DFT results

[r²SCAN molecular dynamics] initially clean Ge(100)-p(2×2) (asymmetric dimers) with 0.8 HBr/nm² added, recoil ejection of GeBr from the surface, T = 0 K, supercell area 1.28 nm², one trajectory following a 7.327 eV outward normal recoil of the whole GeBr species, with its Ge atom 2.23 Å deeper than the topmost atom and 3 Ge–Ge bonds to the surface: magnetic moment within the GeBr's atomic spheres (at 18.39 fs) = 0.00 μB, magnetic moment within the GeBr's atomic spheres (at 35.99 fs) = 0.00 μB, magnetic moment within the GeBr's atomic spheres (at 57.99 fs) = 0.00 μB, magnetic moment within the GeBr's atomic spheres (at 82.19 fs) = 0.00 μB, magnetic moment within the GeBr's atomic spheres (at 108.59 fs) = 0.00 μB, magnetic moment within the GeBr's atomic spheres (at 141.59 fs) = 0.00 μB